Calculated properties

r2SCAN+rVV10 gives Cs3HF2 [P-3m1] a CBM effective mass of 0.55 m₀.
r2SCAN+rVV10 predicts that C18H16MnN5O4 [P-1] has a CBM effective mass of 28.00 m₀.
r²SCAN gives Sr4Al6O12(SO4) [I-43m] a CBM effective mass of 0.48 m₀.
r2SCAN+rVV10 predicts that RaBrCl [Pnma] has a CBM effective mass of 0.58 m₀.